Computed values

With AM05, we obtain for the Ba(Rb) defect in RbKAuSb in P2_1/m (1 out of 8) a calculated largest gap near EF of 0.883 eV and a calculated HOMO-LUMO gap of 0.000 eV.